Simulation summary

At the RPBE on r2SCAN+rVV10 geometries level, one niobium atom on free-standing monolayer 1H-WSe₂ with one tungsten vacancy (remark: the same calculation in r2SCAN+rVV10 missed its lab check) shows a binding energy at the most stable site, relative to the free atom (positive = bound) of 12.22 eV, an energy at the penetration transition state, referenced to the free atom of -4.53 eV, a most favorable site energy, adatom on the perfect sheet as reference of -10.99 eV and an energy relative to an adatom on the pristine sheet at the transition state for passing through of -3.30 eV. According to DFT (r2SCAN), the substitutional Ti-Ti pair on Ru sites in ruthenium metal (Ru) in P6₃/mmc, hexagonal (96 atoms in the defect-free supercell) (remark: this method missed its lab check on indium's pairs in Cu and Ag) has an E_bind for the most energetically favourable geometry found (positive if bound) of -0.012 eV. At the RPBE on r2SCAN+rVV10 geometries level, one Zr atom on a free-standing graphene membrane with an O-substituted one-ring nanopore (6 C atoms missing, 6 rim atoms replaced by O) (remark: the same calculation in r2SCAN+rVV10 missed its lab check; a lower state that displaces an atom of the sheet isn't counted) shows a binding energy at the most stable site, relative to the free atom (positive = bound) of 4.63 eV and a most favorable site energy, adatom on the perfect sheet as reference of -3.25 eV. According to rev-vdW-DF2 on r2SCAN+rVV10 geometries, antimony adatom on freestanding polycrystalline-type graphene with a 21.8° tilt grain boundary of pentagon-heptagon (5-7) dislocations (remark: the same calculation in r2SCAN+rVV10 missed its lab check) has a binding energy at the most stable site, relative to the free atom (positive = bound) of 0.19 eV, an energy at the penetration transition state, referenced to the free atom of 7.33 eV, a most favorable site energy, adatom on the perfect sheet as reference of -0.01 eV and an energy relative to an adatom on the pristine sheet at the transition state for passing through of 7.51 eV. At the r2SCAN+rVV10 level, one Pt atom on a substrate-free 1T-SnS₂ single layer with an isolated S vacancy in the upper atomic plane of S (remark: this method missed its lab check) shows a binding energy at the most stable site, relative to the free atom (positive = bound) of 6.60 eV, an energy at the penetration transition state, referenced to the free atom of -4.44 eV, a relative energy of the deepest site (zero: Pt atom in its bulk) of -0.49 eV, an energy relative to bulk Pt at the transition state for passing through of 1.67 eV, a most favorable site energy, adatom on the perfect sheet as reference of -1.64 eV and an energy relative to an adatom on the pristine sheet at the transition state for passing through of 0.53 eV. At the rev-vdW-DF2 on r2SCAN+rVV10 geometries level, one Zr atom on suspended single-layer 1H-MoS₂ with a vacancy cluster of one Mo plus three nearest-neighbour S atoms, cut from the top face (remark: the same calculation in r2SCAN+rVV10 missed its lab check) shows a binding energy at the most stable site, relative to the free atom (positive = bound) of 8.50 eV and a most favorable site energy, adatom on the perfect sheet as reference of -5.10 eV. According to RPBE on r2SCAN+rVV10 geometries, one Pd atom on free-standing monolayer 1T-ZrS2 with one S vacancy in the upper face (remark: the same calculation in r2SCAN+rVV10 missed its lab check) has a binding energy at the most stable site, relative to the free atom (positive = bound) of 3.27 eV, an energy at the penetration transition state, referenced to the free atom of -1.31 eV, a most favorable site energy, adatom on the perfect sheet as reference of -0.47 eV and an energy relative to an adatom on the pristine sheet at the transition state for passing through of 1.49 eV. At the HSE06+rVV10 on r2SCAN+rVV10 geometries level, one Y atom on a perfect, vacancy-free 1H-MoTe₂ ML sheet (freestanding) (remark: the same calculation in r2SCAN+rVV10 missed its lab check) shows a binding energy at the most stable site, relative to the free atom (positive = bound) of 3.94 eV and an energy at the penetration transition state, referenced to the free atom of -1.77 eV. According to DFT (r2SCAN), the substitutional P-P pair on Cu sites in copper (Cu) in Fm3̄m, cubic (108 atoms in the defect-free supercell) (remark: this method missed its lab check on indium's pairs in Cu and Ag; the two sharing one site, which wasn't tried, may be lower) has an E_bind for the most energetically favourable geometry found (positive if bound) of 0.026 eV. According to r2SCAN+rVV10, single Ir atom on freestanding 1H-WSe₂ monolayer with an Se divacancy formed by removing the top and bottom Se atoms of one column (remark: this method missed its lab check) has a binding energy at the most stable site, relative to the free atom (positive = bound) of 5.41 eV, an energy at the penetration transition state, referenced to the free atom of -4.72 eV, a relative energy of the deepest site (zero: Ir atom in its bulk) of 2.17 eV, an energy relative to bulk Ir at the transition state for passing through of 2.86 eV, a most favorable site energy, adatom on the perfect sheet as reference of -2.86 eV and an energy relative to an adatom on the pristine sheet at the transition state for passing through of -2.17 eV. According to rev-vdW-DF2 on r2SCAN+rVV10 geometries, one Ru atom on ideal, vacancy-free freestanding monolayer graphene (remark: the same calculation in r2SCAN+rVV10 missed its lab check) has a binding energy at the most stable site, relative to the free atom (positive = bound) of 1.83 eV and an energy at the penetration transition state, referenced to the free atom of 5.47 eV. According to r2SCAN+rVV10 on rev-vdW-DF2 geometries, one zirconium atom on free-standing monolayer 1H-TaS₂ with one tantalum vacancy (remark: this method missed its lab check; noisy, as this method makes the sheet falsely magnetic) has a binding energy at the most stable site, relative to the free atom (positive = bound) of 12.60 eV, an energy at the penetration transition state, referenced to the free atom of -8.82 eV, a most favorable site energy, adatom on the perfect sheet as reference of -5.81 eV and an energy relative to an adatom on the pristine sheet at the transition state for passing through of -2.03 eV. At the HSE06+rVV10 on r2SCAN+rVV10 geometries level, one Rh atom on free-standing graphene with a divacancy (remark: the same calculation in r2SCAN+rVV10 missed its lab check) shows a binding energy at the most stable site, relative to the free atom (positive = bound) of 6.49 eV, an energy at the penetration transition state, referenced to the free atom of -5.86 eV, a most favorable site energy, adatom on the perfect sheet as reference of -5.22 eV and an energy relative to an adatom on the pristine sheet at the transition state for passing through of -4.59 eV. According to RPBE on r2SCAN+rVV10 geometries, single W atom on freestanding 1H-MoSe₂ monolayer with an Se divacancy formed by removing the top and bottom Se atoms of one column (remark: the same calculation in r2SCAN+rVV10 missed its lab check) has a binding energy at the most stable site, relative to the free atom (positive = bound) of 4.79 eV, an energy at the penetration transition state, referenced to the free atom of -2.30 eV, a most favorable site energy, adatom on the perfect sheet as reference of -3.81 eV and an energy relative to an adatom on the pristine sheet at the transition state for passing through of -1.32 eV. According to rev-vdW-DF2, single Mn atom on freestanding 1H-TaS₂ monolayer with an S divacancy formed by removing the top and bottom S atoms of one column (remark: the same calculation in r2SCAN+rVV10 missed its lab check) has a binding energy at the most stable site, relative to the free atom (positive = bound) of 3.49 eV, an energy at the penetration transition state, referenced to the free atom of -1.67 eV, a relative energy of the deepest site (zero: Mn atom in its bulk) of 0.45 eV, an energy relative to bulk Mn at the transition state for passing through of 2.27 eV, a most favorable site energy, adatom on the perfect sheet as reference of 0.13 eV and an energy relative to an adatom on the pristine sheet at the transition state for passing through of 1.95 eV. According to HSE06+rVV10 on r2SCAN+rVV10 geometries, one Pd atom on free-standing pristine monolayer 1H-MoTe2 (remark: the same calculation in r2SCAN+rVV10 missed its lab check) has a binding energy at the most stable site, relative to the free atom (positive = bound) of 2.51 eV and an energy at the penetration transition state, referenced to the free atom of -1.46 eV.